bare TiN(100), reaction [C2H6N]* + Mo(CO)6 → [C2H6N]Mo(CO)5* + CO at a full inhibitor layer of bis(dimethylamino)dimethylsilane (bound by SiMe2(NMe2)2 → SiC4H12N* + C2H6N*; 1.1 per nm²), 1.78 nm² cell, gas at 10 Pa
functional: transition-state theory on optB88-vdW//r2SCAN+rVV10
remark: not checked against measurements; an unconfirmed saddle; other bonds change too; with estimated vibrations
common logarithm of the net per-site reaction rate in s⁻¹ at 150 °C, competition from other reactions ignored: -19.6
common logarithm of the net per-site reaction rate in s⁻¹ at 250 °C, competition from other reactions ignored: -16.4
common logarithm of the net per-site reaction rate in s⁻¹ at 350 °C, competition from other reactions ignored: -14.2

amorphous HfO₂ film surface with an areal OH density of 6.7/nm², reaction O-H* + MoCp2H2 → O-MoH(C5H5)2* + H2 (MoCp2H2 = bis(cyclopentadienyl)dihydridomolybdenum), 1.19 nm² supercell
functional: rev-vdW-DF2//r2SCAN+rVV10
remark: r2SCAN+rVV10 missed its lab check on barriers; one patch of a glass that a learned potential made
energy barrier with respect to the adsorbed state: 2.03 eV
ΔE‡ relative to the separated reactants: 0.94 eV

methylated a-SiO₂ representing SiOCH, with surface densities of 2.8 nm⁻² for Si-CH₃ and 1.4 nm⁻² for OH, reaction O-H* + Ru(tmm)(CO)3 → O-Ru(CO)3(tmm·H)* (Ru(tmm)(CO)3 = tricarbonyl(trimethylenemethane)ruthenium) at a full inhibitor layer of (tert-butyl)(dimethylamino)dimethylsilane (bound by SiMe2(tBu)(NMe2) + H* → SiC6H15* + C2H7N; 0.7 per nm²), 1.45 nm² supercell, gas pressure 10 Pa
functional: transition-state theory on r2SCAN+rVV10
remark: not checked against measurements; one patch of a glass that a learned potential made; the product can fall back, so it assumes a further step that takes 1 s; the slab may have a lower form; with estimated vibrations
common logarithm of the net per-site reaction rate in s⁻¹ at 150 °C, competition from other reactions ignored: -18.3
common logarithm of the net per-site reaction rate in s⁻¹ at 250 °C, competition from other reactions ignored: -17.5
common logarithm of the net per-site reaction rate in s⁻¹ at 350 °C, competition from other reactions ignored: -16.9

O-precovered W(110) (θ = 0.5 ML, threefold hollows, 2×1 structure), reaction [C6H6N]* + Ru(EtCp)2 → EtCp* + [C6H6N]Ru(EtCp) (Ru(EtCp)2 = bis(ethylcyclopentadienyl)ruthenium) at a full inhibitor layer of aniline (bound by aniline → C6H6N* + ½ H2; 3.5 per nm²), less one molecule per cell,, 1.70 nm² supercell
functional: optB88-vdW//r2SCAN+rVV10
remark: not checked against measurements; a lower path may exist; an inhibitor lifts off the surface, over an unknown barrier; from a constrained structure, not a true saddle
ΔE‡ relative to the separated reactants: 2.23 eV
energy barrier with respect to the adsorbed state: 3.62 eV

bare Cu(111), reaction Ru(tmm)(CO)3 → Ru(CO)3* + tmm* (Ru(tmm)(CO)3 = tricarbonyl(trimethylenemethane)ruthenium) at a full inhibitor layer of 1,3-diisopropylimidazol-2-ylidene (bound by IiPr → IiPr*; 1.3 per nm²), 1.48 nm² cell
functional: optB88-vdW//r2SCAN+rVV10
remark: not checked against measurements; from a constrained structure, not a true saddle; the top may be a constrained point on the way into the layer
ΔE‡ relative to the separated reactants: 0.82 eV
inhibitor-induced shift in transition-state energy (inhibited minus uninhibited surface, each at its best site): 0.92 eV

clean (0001) surface of ruthenium, reaction Ru(EtCp)2 → C14H17Ru* + H* (by C-H scission; Ru(EtCp)2 = bis(ethylcyclopentadienyl)ruthenium) at a full inhibitor layer of CF3C2H4SH (bound by CF3C2H4SH → C3H4SF3* + ½ H2; 5.7 per nm²), less one molecule per cell,, 1.57 nm² supercell, gas pressure 10 Pa
functional: transition-state theory on optB88-vdW//r2SCAN+rVV10
remark: not checked against measurements; the reference layer relaxed to a lower form; with estimated vibrations
Arrhenius activation energy of the reaction from the adsorbed state at 250 °C: 1.56 eV
base-10 logarithm of the unimolecular rate constant from the adsorbed state in s⁻¹ at 250 °C: -2.2
lg(k_rev/s⁻¹), T = 250 °C: 9.5
log10 of the reactive sticking coefficient at 250 °C: -12.4